Calculated properties

compound  symmetry  system  functional  result
KGaCr2O8  C2/m  neutral Cr vacancy, 36-atom cell, from the pure elements  PBEsol  defect formation enthalpy ΔHf 10.45 eV
orthorhombic CdSnSCl2  Cmcm, no. 63  2D form, 1L  r2SCAN+rVV10  formation energy per atom -1.00 eV per atom